DFT results

| Crystal | Functional | Remark | Result |
|---|---|---|---|
| reaction Sc(CH3)Cp2* → ScCp2* + CH3* on Al/Sc-terminated Al3Sc(111) | harmonic transition-state theory on optB88-vdW//rev-vdW-DF2 | the same calculation in rev-vdW-DF2 missed its lab check on barriers | log10 kb (s⁻¹ per site, unit coverages) at 300 °C 9.4 |
| H diffusion along the Σ5 (310)[001] symmetric tilt grain boundary in bcc W | PBEsol | the same calculation in r2SCAN missed its lab check | activation energy Q for diffusion parallel to [001], incl. any defect formation 0.41 eV; activation energy Q for diffusion parallel to [13̄0], incl. any defect formation 0.64 eV; activation energy in the easiest direction minus the bulk value 0.21 eV; minimum Qgb plus segregation energy, relative to lattice diffusion -0.87 eV |